Calculations on CuHg₄Se₅ (I4̄m2, no. 119) with r2SCAN+rVV10 yield a ρ_calc of 7.79 g/cm³, a formation energy with respect to competing phases of 43 meV/atom, a cohesion energy of 2.25 eV per atom and a total density of states (TDOS) at EF of 0.36 per eV per atom.